First-principles data

antipolar orthorhombic Pbca Hf<sub>0.5</sub>Zr<sub>0.5</sub>O<sub>2</sub> with an yttrium cation fraction of 6.25% and a compensating oxygen-vacancy concentration of 1.56% of O sites, clamped to the polar phase's (111) plane at -1% biaxial strain, in its own lowest orientation, one quasi-random Hf15Zr15Y2O63 cell by DFT (PBEsol) (remark: not checked against measurements) -> computed band gap (counting any defect levels) 3.5 eV
bare tungsten(110) versus amorphous SiO<sub>2</sub>, OH coverage 4.1 nm⁻², initial uptake of HfCl4 after the inhibitor butyl(dimethylamino)dimethylsilane (100 Pa; a full layer wherever it stays), precursor at 10 Pa by transition-state theory on r²SCAN+rVV10 (no better than guessing on published processes) (remark: this method missed its lab check on sticking probabilities; first steps on ideal surfaces, not a film's selectivity; one patch of a glass that a learned potential made; the slab has a lower form; this approach missed its lab check on selectivity; uptake on SiO2 may be too high; uptake on W(110) is rough) -> log10 of the uptake rate on W(110) over that on SiO2 (150 °C) 4.8
silicon, Mo in an interstitial position, charge 0, atom: Si with 4 Si at 2.33 to 2.40 Å and 1 Mo at 2.43 Å, 2.4 Å from the defect by r²SCAN ΔSCF (remark: such values missed their lab check; one k-point can split like atoms by about 0.3 eV; the frozen core may make Si's shifts 10 to 20% too large) -> core-level Si 2p binding-energy shift (relative to the perfect crystal) 0.28 eV, initial-state part of the Si 2p shift (relative to the perfect crystal) 0.40 eV, final-state (screening) part of the Si 2p shift (relative to the perfect crystal) -0.12 eV
aluminum arsenide, Al on the As site, in its lowest form at each charge by DD-r²SCAN (remark: not checked against measurements) -> isotropic principal value of the elastic dipole (positive if it expands the crystal) (charge +1, Fermi level at the valence band top) 5.3 eV
Cu placed in a single Ti vacancy 4.2 Å below the γ-TiAl(110) surface with Al termination, indices of the four-atom cell by rev-vdW-DF2 -> height of Cu above the clean surface's top atoms -4.13 Å, displacement of Cu from the lattice site 0.02 Å, distance from Cu to the nearest Ti 2.76 Å, distance from Cu to the nearest Al 2.80 Å, Bader charge of Cu -0.87 e, largest displacement of a host atom 0.11 Å
extra H atom at an interstitial site near the amorphous Al<sub>2</sub>O<sub>3</sub>/amorphous InGa<sub>3</sub>Zn<sub>2</sub>O<sub>8</sub> interface, 1.3 Å into the amorphous InGa3Zn2O8 from interface 2, bonded to 1 O at charge +1, bonded to 1 Ga + 1 In at charge -1, Fermi level at the VBM of amorphous InGa3Zn2O8, against H2 molecules by r2SCAN meta-GGA (remark: one site in one model; not checked against measurements) -> formation energy (charge +1) -2.17 eV, formation energy (charge 0) 2.30 eV
short-circuited TaN(111)/GaN(0001)/TaN(111) capacitor with a wurtzite film and Ta-terminated electrodes, 8 cation planes thick, rock-salt TaN strained to fit the film, single domain by r²SCAN+rVV10 (remark: not checked against measurements; an interface reacted; a band edge is near the Fermi level in r2SCAN+rVV10, so carriers may spill into the film) -> out-of-plane zero-field polarization of the structure in the film's middle (counted from the layered hexagonal structure) 132.9 μC/cm², electric displacement field in the film's middle 131.6 μC/cm²
amorphous InGaZnO<sub>4</sub> surface at a coverage of 6.9 OH per nm², surface Zn atom (bonded to 3 O, and to Cl of the adsorbate; 0.9 Å below the adsorbate-free surface's top heavy atom) beside intact adsorbed TaCl5, coverage 0.86 per nm² by HSE06 ΔSCF on r²SCAN+rVV10 geometries (remark: its lab check passed, but had no case like this; one small patch, and a learned potential made the glass; the surface is metastable, as it has a lower form; its calibration, in a metal, may not carry over; at best metastable, as a reacted form is lower; a bond of the surface opens) -> core-level Zn 2p3/2 binding energy (from the vacuum level of the adsorbate-free surface, calibrated to one measured line) 1026.43 eV